N12-SX gives neutral antisite Ga on the As sublattice in NaGaAs (space group C2/m) (36-atom supercell) (remark: doubtful: the k-mesh, or the interpolation on it, may be too coarse) a theoretical largest energy gap near the Fermi level of 0.269 eV, a theoretical gap between the highest occupied and lowest unoccupied levels of 0.269 eV, a net spin magnetic moment per cell of 2 Bohr magnetons and a maximum spin magnetic moment on a single atom of 0.245 Bohr magnetons.
GGA-PBEsol gives β-CoSO4 (remark: not the ground state; doubtful) a theoretical largest energy gap near the Fermi level of 0.598 eV.